Computed values

Formula & Space group & Functional & Remark & ΔH$_{mix}$ relative to CaPdAlGe (R3m) and CaAuAlGe (R3m) [meV per atom] \\
\hline
rhombohedral Ca$_{4}$PdAu$_{3}$Al$_{4}$Ge$_{4}$ & R3m & PBEsol & doubtful & -9.463 \\